KNaO (space group P3m1) | RPA@r2SCAN (remark: doubtful: it includes the strain energy of another functional's geometry) | formation energy referenced to the P-3m1 phases of Na₂O and K₂O: -16.48 meV/atom
K₃NaO₂ (space group P-3m1) | r2SCAN (remark: doubtful: it relaxed to a cell whose proportions differ from the given one's by over 8%) | formation energy referenced to the P-3m1 phases of Na₂O and K₂O: 6.894 meV/atom